With ωB97X-D3(BJ), we obtain for the Pt(CH₃)F₅ + Al(CH₃)₃ → Pt(CH₃)₂F₄ + Al(CH₃)₂F TS (ligand exchange, gas phase) (triplet pathway) a breaking platinum–fluorine bond distance of 3.99 Å, a Pt-F Mayer bond order (breaking bond) of 0.00, a breaking aluminum–carbon bond distance of 2.55 Å, an Al-C Mayer bond order (breaking bond) of 0.30, a length of the developing platinum–carbon bond of 3.14 Å and a Mayer's bond order for the nascent platinum-carbon bond of 0.10.
With ωB97X-D3(BJ), we obtain for the encounter complex of PtF₆ and (CH₃)₃CNH₂ in the gas-phase protolysis yielding Pt((CH₃)₃CNH)F₅ and HF (2S+1 = 3) a r_Pt–F (bond cleaved in the reaction) of 1.97 Å, a Mayer bond order (MBO) of the Pt–F bond cleaved during the reaction of 0.56, a r_H–N (bond cleaved in the reaction) of 1.06 Å, a Mayer bond order (MBO) of the H–N bond cleaved during the reaction of 0.85, a d(Pt–N) for the bond formed by the reaction of 3.30 Å and a Mayer bond order of the Pt–N bond formed in the reaction of 0.02.
With ωB97X-D3(BJ), we obtain for the product complex for the gas-phase ligand-exchange reaction PtH₃F₃ + AlH₃ → PtH₄F₂ + AlH₂F (2S+1 = 3) a r_Pt–F (bond cleaved in the reaction) of 3.95 Å, a Mayer bond order (MBO) of the Pt–F bond cleaved during the reaction of 0.00, a r_Al–H (bond cleaved in the reaction) of 3.86 Å, a Mayer bond order (MBO) of the Al–H bond cleaved during the reaction of 0.00, a d(Pt–H) for the bond formed by the reaction of 1.60 Å and a Mayer bond order of the Pt–H bond formed in the reaction of 0.79.